First-principles data

crystal & symmetry & system & functional & remark & result \\
\hline
Bi2 Hg1 O4 & P2$_{1}$/c & oxygen vacancy & the study of a defect in HSE06 (with r2SCAN's lattice and size correction) & - & donor ionisation energy E$_{C}$ − E$_{D}$ calculated with HSE06 1.24 eV; ΔE between deepest V$_{anion}$ level and nearest band edge (HSE06) 1.24 eV \\
InAl3N4 & Pmn21 & F on N's site & the study of a defect in HSE06 (with r2SCAN's lattice and size correction) & - & donor ionisation energy E$_{C}$ − E$_{D}$ calculated with HSE06 1.28 eV; HSE06 depth of the defect's deepest level from the nearer band edge 1.28 eV \\
CsNdTe2 & R-3m & Te vacancy & a hydrogen-like model (on r2SCAN's band mass) & a hydrogen-like estimate; 4f levels left out & donor ionisation energy E$_{C}$ − E$_{D}$ calculated with HSE06 0.04 eV; HSE06 depth of the defect's deepest level from the nearer band edge 0.17 eV \\
Al2 H3 N3 & P2$_{1}$ & nitrogen vacancy & the study of a defect in HSE06 (on r2SCAN+rVV10's structures) & - & donor ionisation energy E$_{C}$ − E$_{D}$ calculated with HSE06 2.21 eV; HSE06 defect acceptor level above the VBM 2.72 eV; ΔE between deepest V$_{anion}$ level and nearest band edge (HSE06) 2.21 eV \\
layered lithium niobite & - & hydrogen interstitial & the study of a defect in HSE06 (with r2SCAN's lattice and size correction) & - & donor ionisation energy E$_{C}$ − E$_{D}$ calculated with HSE06 0.84 eV; HSE06 defect acceptor level above the VBM 1.97 eV; HSE06 depth of the defect's deepest level from the nearer band edge 0.84 eV; HSE06 formation energy of H_i⁺ at the VBM (H$_{2}$ gas reference) 1.81 eV \\
Na1 Nd1 O12 Pb2 Ti4 & Pm & aluminum incorporated on the titanium sublattice & the study of a defect in HSE06 (on r2SCAN's structures) & 4f levels left out & donor ionisation energy E$_{C}$ − E$_{D}$ calculated with HSE06 2.66 eV; HSE06 defect acceptor level above the VBM 0.70 eV; HSE06 depth of the defect's deepest level from the nearer band edge 0.70 eV \\
I1 S1 Y1 & R3m & chlorine incorporated on the sulfur sublattice & the study of a defect in HSE06 (in r2SCAN+rVV10's lattice) & - & donor ionisation energy E$_{C}$ − E$_{D}$ calculated with HSE06 0.49 eV; HSE06 defect acceptor level above the VBM 3.63 eV; HSE06 depth of the defect's deepest level from the nearer band edge 0.49 eV \\